Calculated properties

We ran PET-OMat-S (machine-learned potential) on CuAg3Ge2Se2Te4 (P1, no. 1) and found that its arithmetic mean of the Voigt and Reuss shear moduli is 12.53 GPa, its polycrystalline Young's modulus (Hill) is 34.26 GPa, its maximum zone-centre vibrational frequency of the computational cell is 220.8 1/cm, its alloy formation enthalpy from the Cmc21 parent compounds Ag2GeSeTe2 and Cu2GeSeTe2 is 3.205 meV atom⁻¹, its Poisson's ratio (Hill) is 0.367 and its isotropic aggregate VP is 3.234 km s⁻¹.
When Ir2PdAl3 (P4/mmm) is calculated with PET-OMat-S (machine-learned potential), the arithmetic mean of the Voigt and Reuss shear moduli is 87.00 GPa, the polycrystalline Young's modulus (Hill) is 226.6 GPa, the elastic tensor component C11 is 342.5 GPa, the elastic tensor component C12 is 107.0 GPa, the elastic tensor component C13 is 155.0 GPa and the elastic tensor component C33 is 221.5 GPa.